First-principles data

monoclinic HfO2 in P21/c, No. 14, Hf vacancy (VHf), charge -3, spin 1/2, about C1 symmetry, nucleus: Hf with 7 O at 1.95 to 2.28 Å, 4.65 Å from the atom with the most spin / r2SCAN on HSE06 geometries (remark: this charge is never the stable one; the isotropic part lacks core polarization) / ¹⁷⁷Hf Fermi contact hyperfine interaction: 1.92 MHz / dipolar ¹⁷⁷Hf hyperfine coupling constant T (A∥ = a_iso + 2T): 0.33 MHz